{"formula": "Li4MgO3", "sg": "Ibca, orthorhombic", "case": "(321) facet", "xc": "DFT (r2SCAN)", "ΔE_ads of undissociated H2 at the r²SCAN level [eV]": -0.07}
{"formula": "SrCoGe3", "sg": "I4mm, tetragonal", "case": "(100) facet", "xc": "DFT (r2SCAN)", "ΔE_ads of undissociated H2 at the r²SCAN level [eV]": -0.57}
{"formula": "V3WO10", "sg": "Pm", "case": "(001) surface", "xc": "DFT (r2SCAN)", "ΔE_ads of undissociated H2 at the r²SCAN level [eV]": -0.12}
{"formula": "Hf2TiO6", "sg": "C2/c, monoclinic", "case": "(311) facet", "xc": "DFT (r2SCAN)", "ΔE_ads of undissociated H2 at the r²SCAN level [eV]": -0.21}
{"formula": "Mg2PN3", "sg": "Cc, monoclinic", "case": "(010) facet", "xc": "DFT (r2SCAN)", "ΔE_ads of undissociated H2 at the r²SCAN level [eV]": -0.17}
{"formula": "ScTi9N9", "sg": "P-1, triclinic", "case": "(-121) facet", "xc": "DFT (r2SCAN)", "ΔE_ads of undissociated H2 at the r²SCAN level [eV]": -0.15}
{"formula": "MoGaAl", "sg": "Amm2, orthorhombic", "case": "(001) facet", "xc": "DFT (r2SCAN)", "ΔE_ads of undissociated H2 at the r²SCAN level [eV]": -0.68}
{"formula": "chalcopyrite CuInS2", "case": "(102) facet", "xc": "DFT (r2SCAN)", "ΔE_ads of undissociated H2 at the r²SCAN level [eV]": -0.06}
{"formula": "AcN2", "sg": "P3121, trigonal", "case": "(10-12) facet", "xc": "DFT (r2SCAN)", "ΔE_ads of undissociated H2 at the r²SCAN level [eV]": -0.13}
{"formula": "Y2BiO", "sg": "P4/nmm, tetragonal", "case": "(001) facet", "xc": "DFT (r2SCAN)", "ΔE_ads of undissociated H2 at the r²SCAN level [eV]": -0.17}
{"formula": "Ta2V4O9", "sg": "P-3c1, trigonal", "case": "(01-12) facet", "xc": "DFT (r2SCAN)", "ΔE_ads of undissociated H2 at the r²SCAN level [eV]": -0.37}
{"formula": "SrRhGe3", "sg": "P4/nmm, tetragonal", "case": "(001) facet", "xc": "DFT (r2SCAN)", "ΔE_ads of undissociated H2 at the r²SCAN level [eV]": -0.10}
{"formula": "Y8SiTe7Br2", "sg": "P-1, triclinic", "case": "(-121) facet", "xc": "DFT (r2SCAN)", "ΔE_ads of undissociated H2 at the r²SCAN level [eV]": -0.23}
{"formula": "Ga32As31", "sg": "P-43m, cubic", "case": "(110) facet", "xc": "DFT (r2SCAN)", "ΔE_ads of undissociated H2 at the r²SCAN level [eV]": -0.05}
{"formula": "CoGeSe", "sg": "P21/c, monoclinic", "case": "(001) facet", "xc": "DFT (r2SCAN)", "ΔE_ads of undissociated H2 at the r²SCAN level [eV]": -0.46}
{"formula": "RhPdCu2ZnAl3", "sg": "R3m, rhombohedral", "case": "(01-18) facet", "xc": "DFT (r2SCAN)", "ΔE_ads of undissociated H2 at the r²SCAN level [eV]": -0.31}